First-principles data

Ar bound to the Si vacancy in Ni3Si (trinickel silicide) in Pm-3m, #221 (Ar coordinated by 12 Ni) was studied in r2SCAN, where its closest Ar-Ni contact equals 2.60 Å and its Ar–vacancy distance (vacancy on the nearest ideal Si site) equals 0.00 Å.